DFT results

LiScIrSb in No. 216, (110) facet, 6.8 Å film by vdW-DF-C09 → calculated band gap 0.00 eV
K2NaSbCl6 in R3, Sr substituting for K (site 2 of 2), 1 in 8 by OFR2 (remark: doubtful: a missing or small moment may come from starting with too little spin, or none) → calculated widest gap near the Fermi level 3.222 eV, calculated gap between filled and empty levels 0.000 eV
MgAg8In2 in No. 12 by DFT-PBEsol (remark: without LO-TO splitting) → highest zone-center phonon frequency 231 cm⁻¹
Hf2S in P63/mmc, (11-20) surface, 8.4 Å film by DFT (r2SCAN) → mean distance to the nearest neighbour 2.579 Å, distance between the film's outermost nuclei 7.084 Å, shortest distance between two atoms 2.547 Å
MgScHf, (100) film, about 8 Å thick, with Zn for the outermost Mg by hybrid DFT (HSE06) → density of states within about 0.2 eV of the Fermi level 0.782 states/eV per atom
Cs2Sb2Al2O7 in P-3m1 by DFT (LDA) → volume 18.3 Å³ per atom
Zr3SnN in No. 63 by DFT-PBEsol → bulk modulus 146 GPa
Rb2CdSnTe4 in I-42m, (100) surface, 8.8 Å film by HISS → electron affinity 3.69 eV
KNiAu3C6N6 in No. 149, H_i⁰ defect, 34-atom cell by DFT (r2SCAN) (remark: doubtful: the moment doesn't fit the electron count, so bands are partly filled on this k-mesh) → net spin moment of the cell 3.108 μB, largest spin moment on one atom 1.696 μB
Ge3SiC in No. 8, (010) facet, 5.5 Å film by hybrid DFT (HSE06) → calculated band gap 0.65 eV
VGa2 in Fddd by DFT-PBEsol → density of states within about 0.4 eV of the Fermi level 0.790 states/eV per atom
wurtzite ZnSe in P63mc, C substituting for Zn, 1 in 18 by DFT-PBEsol → substitution energy 6.06 eV